With rVV10, we obtain for a (110)-oriented surface of CsCl-type VRu (8.4 Å thick film) (remark: doubtful: it includes the strain energy of another functional's geometry) a surface energy of 2.48 J/m2.

Calculations on a (001)-oriented surface of CaBi2O4 (C2/m, no. 12) (6.1 Å thick film) with GGA-PBEsol yield a surface energy of 0.26 J/m2.

Calculations on a (010)-oriented surface of ordered Mg0.5Hg0.5S (Cm, no. 8) (9.4 Å thick film) with WC (remark: doubtful: it includes the strain energy of another functional's geometry) yield a surface energy of 0.54 J/m2.

With PET-OMat-S (machine-learned potential), we obtain for the (110) surface of ScHfIrPd (F-43m) (11.5 Å film) a surface energy of 1.30 J/m2.